Formula, Symmetry, Case, Theory, Result
GaSb, I-4m2, "Sn substituting for Ga, 25% Sn", GGA-PBE, average DOS within approximately ±0.4 eV of the Fermi level 0.445 states/eV per atom
HfZr3N4, Pm-3m, -, DFT-LDA, average DOS within approximately ±0.4 eV of the Fermi level 0.326 states/eV per atom
Cu3 Se2, #35, -, DFT-LDA, average DOS within approximately ±0.4 eV of the Fermi level 0.467 states/eV per atom
InTaS2Se2, P21/c, -, r²SCAN, average DOS within approximately ±0.4 eV of the Fermi level 0.256 states/eV per atom
Au1 Cu2 Sc3 Si3, #38, -, vdW-DF2, average DOS within approximately ±0.4 eV of the Fermi level 0.274 states/eV per atom; enthalpy of mixing ΔH_mix from the P31m end members ScCuSi and ScAuSi -1.628 meV atom⁻¹
Ge1 Si2 Sn1, #160, "neutral vacancy on the Ge sublattice (V_Ge), 28 atoms per supercell", GGA-PBEsol, average DOS within approximately ±0.4 eV of the Fermi level 0.216 states/eV per atom
B2 BeCo, -, "Ga-on-Be substitution (Ga_Be), substitution level 1/16", GGA-PBE, average DOS within approximately ±0.4 eV of the Fermi level 0.889 states/eV per atom; spin polarization near the Fermi level -37.89 %; largest on-site spin moment 0.457 μ_B
rock-salt ZrN, Fm-3m, "P substituting for N, 25% P", vdW-DF2, average DOS within approximately ±0.4 eV of the Fermi level 0.397 states/eV per atom